First-principles data

- near-interface Al_Ga plus H in an a-Al$_2$O$_3$/a-InGaZnO$_4$ stack, 0.4 angstroms inside the InGaZnO$_4$ (amorphous) from interface 1: r2SCAN (remark: one site in one model; includes a wider rearrangement of the stack; not checked against measurements) binding energy relative to interstitial H 4.7 Å into amorphous InGaZnO$_4$, bound positive, Fermi level at the amorphous InGaZnO$_4$ valence band edge 0.21 eV, binding energy of H relative to interstitial H at 4.7 Å into the amorphous InGaZnO$_4$, positive for bound, E$_F$ at the a-InGaZnO$_4$ midgap 0.21 eV, binding energy (positive if bound) relative to interstitial H 4.7 Å into the amorphous InGaZnO$_4$, Fermi level at the CBM of amorphous InGaZnO$_4$ 0.21 eV